Calculated properties

cubic MgZn3O4 (P-43m, cubic) / LDA (remark: doubtful: it includes the strain energy of another functional's geometry) / energy of mixing from ZnO and MgO in the F-43m structure -9.519 meV/atom